Simulation summary

* actinium aluminum oxide (AcAlO3) (space group Pm-3m), face: (1 0 0): a search for surface states (r2SCAN) calculated part of the gap that surface states fill 1.98 eV, calculated reach of filled surface states into the gap 0.26 eV, calculated reach of empty surface states into the gap 1.72 eV
* Ni(OH)F (space group R3m): r2SCAN+U+rVV10 volume 9.6 Å³ per atom
* lead barysilite (O7Pb3Si2): r2SCAN meta-GGA bulk modulus 30 GPa
* zirconium iron silicide (Zr3Fe4Si4) (space group Immm), (015) surface plane: r2SCAN+rVV10 work function 4.09 eV
* C (space group Fd-3m), Mg at a substitutional site: r2SCAN, against HSE06's band edges defect's donor level, below the conduction-band bottom 3.82 eV, defect's acceptor level, above the valence-band top 2.26 eV, defect's deepest level, from the nearer band edge 2.26 eV
* Au (space group Fm-3m), nonmagnetic calculation: r2SCAN+rVV10 energy of formation 0.00 eV per atom
* Cu4Au3Al intermetallic (space group P4/mmm): r2SCAN meta-GGA energy of formation -0.12 eV per atom
* barium scandium telluride (BaSc2Te4) (space group Pnma): an optimally tuned hybrid (PBE-based) tuned share of exact exchange at short range 37.6 %, spread of the Wannier function that it's tuned on 3.47 Å²